Computed values

Within PBE+D3, a two-dimensional crystal of Al2Ga2Te2SeS (remark: doubtful: it includes the strain energy of another functional's geometry) is found to have an enthalpy of mixing from the two-dimensional end members Ga4Te2SeS and Al4Te2SeS of the same structure type of -14.24 meV/atom.